DFT results

formula; space group; system; method; remark; electronic DOS in a window of about ±0.4 eV centered on the Fermi energy [states/eV per atom]
AuMg2Zn3; R-3m, no. 166; Cu at the Mg position, 1 out of 8; r²SCAN; doubtful; 0.213
BPd6SiSr2; C2/m, no. 12; neutral Sr vacancy defect, 30 atoms/cell; HSE06; -; 0.316